Simulation summary

| Formula | Symmetry | Functional | Result |
|---|---|---|---|
| SrZn₂Bi₂ | I4/mmm | DFT-r2SCAN | E_form -0.34 eV atom⁻¹ |
| 3R-TaS₂ | - | OFR2 | density of states N(E) averaged over approximately E_F ± 0.4 eV 0.633 states/eV per atom |